DFT results

α-lithium nitridovanadate / DFT-r2SCAN / formation energy per atom -0.91 eV atom⁻¹